Simulation summary

Q: What does r2SCAN+rVV10//rev-vdW-DF2 give for the reaction cyclo[CH(SiI$_3$)CHCHCHCH]* → (Cp)* + SiI$_3$* on Si-terminated Mo$_3$Si(110) (remark: the same calculation in rev-vdW-DF2 missed its lab check)?
A: The forward activation barrier from the adsorbed reactant is 0.65 eV and the apparent activation energy relative to the gas-phase reactant is -1.66 eV.

Q: What does r2SCAN+rVV10 give for the reaction SiMe2(tBu)(NMe2) → SiMe2(tBu)* + NMe2* (SiMe2(tBu)(NMe2) = (tert-butyl)(dimethylamino)dimethylsilane) on pristine (100) surface of TiN (supercell area of 1.16 nm²)?
A: The d$_{TS}$(Si–N) of the bond cleaved in the reaction is 2.58 angstrom, the lower bound on the saddle-point imaginary frequency is 83 cm-1 and the ZPE contribution to the energy of the transition state measured from the separated reactants is -0.03 eV.

Q: What does BEEF-vdW on rev-vdW-DF2 geometries give for an ordered monolayer of the alcohol C4H10O (R-OH → RO* + ½ H2, R = butyl) on adsorbate-free Co(0001) surface (coverage 4.76 molecules nm⁻², 1 per surface cell) (remark: this kind of calculation missed its lab check; such changes were mostly too negative)?
A: The work function shift ΔΦ on coating is -1.92 eV.

Q: What does r2SCAN+rVV10 give for AlMe2Cl adsorbed on amorphous Si2N2O with 1.7 NH2, 3.4 OH and 3.4 NH per nm² (associative (non-dissociative) adsorption at 0.85 nm⁻²) (remark: one small patch, and a learned potential made the glass; the surface is metastable, as it has a lower form)?
A: The surface deformation energy is 0.45 eV, the molecular deformation energy on adsorption is 0.48 eV, the interaction energy of the strained adsorbate and surface in the distortion/interaction analysis is -2.57 eV and the nonlocal vdW term of the adsorption energy is -0.36 eV.

Task: estimate the RPBE//rev-vdW-DF2 result for the surface reaction BH$_2$_ads → BH_ads + H_ads on single-crystal Ru(10$\bar{1}$5) (remark: not checked against measurements).
Answer: energy change of the surface reaction, each species adsorbed on its own -0.20 eV

Q: What does RPBE on rescaled rev-vdW-DF2 geometries give for F in place of one Si atom in the top plane of the Si-terminated C49-TiSi2(021) surface (axes a < c < b, F relaxes off the site) (remark: the same calculation in rev-vdW-DF2 missed its lab check on pure metals; the real surface would probably be partly covered by its own adatoms)?
A: The E$_{sub}$ (F from HF(g) − ½H$_2$(g), Si to Si(s)) is -1.05 eV and the segregation energy relative to the equivalent site 5.4 Å below the surface (negative if this site is favored) is -3.02 eV.

Q: What does PBE0-D3(BJ) give for gaseous GeH3(NCO)?
A: The Ge-H bond length (central atom to ligand) is 1.525 angstrom, the Ge-N bond length (central atom to ligand) is 1.831 angstrom, the q$_{IAO}$ of the central Ge is 0.69 e and the Bader charge of the central Ge atom is 1.65 e.

Task: estimate the transition-state theory on HSE06-D3(BJ)//r2SCAN+rVV10 result for 2,2,6,6-tetramethyl-3,5-heptanedione (enol) adsorbed on amorphous SiO$_2$ with 4.1 OH/nm² (1.45 nm² supercell, gas pressure 10 Pa) (remark: not checked against measurements; one patch of a glass that a learned potential made; the slab has a lower form).
Answer: base-10 logarithm of the equilibrium fractional coverage of the intact adsorbate at 250 °C, without reactions -2.5